Nb2CuCS2 in P3m1, -1.5% biaxial strain in the (11-20) plane by PET-OMat-S (machine-learned potential) (remark: without LO-TO splitting) -> ω_max(Γ) 611 cm-1
CaSnN2 in I-42d by PET-OMAD-S (machine-learned potential) -> lowest ω_opt(Γ) (< 0 if imaginary) 176.9 cm-1
intermetallic NbNi2 in No. 71 by DFT (PBEsol) -> lowest ω_opt(Γ) (< 0 if imaginary) 169.6 cm-1
Cu3Au-type Pd3Sn by r2SCAN meta-GGA -> highest phonon frequency at q = 0 for the cell used in the calculation 208.8 cm-1
ScPt2Zn in P4/mmm by r2SCAN meta-GGA -> V/N 15.9 A^3/atom
Zn2CdGe3As6 in C2 by r2SCAN meta-GGA -> unit cell dimension a 12.93 Å, b lattice parameter 5.683 Å, unit-cell edge length c 8.129 Å, crystal density 5.372 g/cm^3, average nearest-neighbour interatomic distance 2.454 Å, conventional-cell β 109.6 deg
Mg2AuAg in I-4m2 by LAK -> V/N 18.5 A^3/atom
ordered MnSe0.125Te0.875 in No. 156, on the lattice of Zn8SeTe7 by TASK -> highest spin moment of any atom 4.559 μB